According to optB88-vdW//rev-vdW-DF2, SiCl(CH3)2 adsorbed on Cu(111) (remark: the same calculation in rev-vdW-DF2 missed its lab check) has an energy of formation from CH4(g), SiH4(g), HCl(g) and H2(g) of -1.13 eV.
According to RPBE//rev-vdW-DF2, ring-C6 adsorbed on Si-terminated CoSi2(111) (ring-C6: a ring of bare carbon atoms) (remark: the same calculation in rev-vdW-DF2 missed its lab check) has an E_f (vs. CH4(g), H2(g)) of 14.88 eV.